With mTASK, we obtain for Ca2GeP2(100) (Cmc21, #36) (film 5.7 angstroms in thickness) (remark: doubtful) a work function Φ of 2.77 eV.

With rVV10, we obtain for Ni3Sn-type UPt3(0001) (film 5.0 angstroms in thickness) a total magnetic moment per atom of 0.42 μ_B/atom.